Simulation summary

Crystal; Space group; System; Method; Theoretical band gap [eV]
HCoSe₂; Cmcm; external pressure of 2.5 GPa; DFT-r2SCAN; 0.00